DFT results

## Rh<sub>8</sub>FeCo in Cmmm
MS-B86bl results
density of states within about 0.4 eV of the Fermi energy: 1.172 states/eV per atom
spin polarization ratio near the Fermi energy: 4.06 %
maximum local spin moment: 2.939 Bohr magnetons

## wolframite-type magnesium tungstate in P2/c, bismuth at the magnesium position (BiMg), site fraction 1/4
PBEsol results
total spin magnetic moment of the cell: 0.987 Bohr magnetons
maximum local spin moment: 0.172 Bohr magnetons

## L21 NbRu<sub>2</sub>Al, germanium at the aluminum position (GeAl), site fraction 1/8
HSE12s results
density of states within about 0.4 eV of the Fermi energy: 0.167 states/eV per atom

## Ti<sub>2</sub>CSb (10-10) in P6<sub>3</sub>/mmc, film 5.6 angstroms in thickness
r²SCAN+SOC results
calculated band gap: 0.00 eV

## Mg7In2Ga2 in C2/m, Pb substituting for In, 1 in 6
PBEsol results
density of states within about 0.4 eV of the Fermi energy: 0.369 states/eV per atom

## HfMoCN in P31m, bismuth at the molybdenum position (BiMo) (3-fold site), site fraction 1/9
r2SCAN results
unit cell dimension a: 5.359 Å
lattice parameter c: 5.872 Å
average distance from the dopant site to its 3 nearest neighbors: 2.383 Å
relative change in volume per atom: 2.079 %

## Ti<sub>2</sub>ZnN MAX phase, antimony at the zinc position (SbZn), site fraction 1/8
r2SCAN results
density of states within about 0.4 eV of the Fermi energy: 0.446 states/eV per atom

## 1T-NbS2 in P-3m1, Si substituting for S, 12.5% Si
optB86b-vdW results
density of states within about 0.4 eV of the Fermi energy: 0.540 states/eV per atom

## Ti3Sn in Pm-3m, Ga substituting for Ti, 1 in 24
optB88-vdW results
remark: doubtful: it includes the strain energy of another functional's geometry
substitution energy: -0.27 eV

## SrAg2Te2 in P-3m1, (11-20) surface, 11.6 Å film
r²SCAN+rVV10 results
calculated band gap: 1.58 eV

## TiPtSeSTe<sub>2</sub> in P1
MACE-MPA-0 (machine-learned potential) results
remark: doubtful: it includes the strain energy of another functional's geometry
ΔH<sub>f</sub>: -0.66 eV/atom

## La2Cu2GeSn in P-6m2, (11-20) surface, 4.4 Å film
PBEsol results
vacuum work function: 3.64 eV

## Ta<sub>2</sub>Co in I4/mcm, zirconium at the tantalum position (ZrTa), site fraction 1/16
HSE06 results
substitution energy: 0.34 eV

## ordered HfS<sub>0.5</sub>Se<sub>1.5</sub> in P2/m, free-standing 2D crystal, number of layers: 2
rVV10 results
cleavage energy: 0.40 J/m²

## silver aluminum sulfide (AgAlS<sub>2</sub>) in P3m1
AM05 results
calculated max. energy gap near E<sub>F</sub>: 1.710 eV
calculated energy separation between the highest filled and lowest empty states: 1.710 eV
measured: AgAlS2 (chalcopyrite, I-42d): band gap 3.13 eV

## Rb<sub>4</sub>GaI<sub>5</sub> in I4
PBEsol results
lowest ω<sub>opt</sub>(Γ) (< 0 if imaginary): 29.06 cm^-1

## FeSO4 in Pnma, neutral H interstitial, 48-atom cell, from the pure elements
HSE06 results
remark: doubtful: it includes the strain energy of another functional's geometry
formation enthalpy: 2.99 eV

## CsKC2 in Pnma, (010) surface, 14.6 Å film
LDA results
remark: doubtful: it includes the strain energy of another functional's geometry
specific surface energy: 0.35 J/m²

## GaB<sub>5</sub>N<sub>6</sub> in P-62m
DD-PBE0 results
calculated band gap: 5.22 eV

## WTiO4 in Pmc21
PBEsol results
Debye temperature from elastic wave velocities: 317.2 K

## SrMgH4 in Cmc21, (010) surface, 6.6 Å film
PBEsol+D3(BJ) results
conduction band minimum below the vacuum level: 2.42 eV

## germanium monoxide (GeO) in Pca2<sub>1</sub>, free-standing 2D crystal, 1-layer slab
LAK results
conduction band minimum below the vacuum level: 2.39 eV

## ordered Hf<sub>2</sub>Ga<sub>0.5</sub>Al<sub>0.5</sub>N in Amm2
r2SCAN results
density of states within about 0.4 eV of the Fermi energy: 0.302 states/eV per atom

## CeRuSiH in P4/nmm, neutral Si vacancy, 32-atom cell
PBEsol results
avg. 1NN radial relaxation around the defect (+ outward, − inward): -0.076 Å
maximum host-atom displacement: 0.078 Å